Computed values

W7MoN8 in P2, #3
functional: r²SCAN
lattice constant a: 5.696 Å
lattice constant b: 4.941 Å
lattice constant c: 6.450 Å

ZrTiSn in P4/nmm
functional: PBEsol+DMFT
largest lasting moment of a d shell in the paramagnet: 0.420 μB
largest instantaneous moment of a d shell: 1.698 μB
mass enhancement of the quasiparticles: 1.364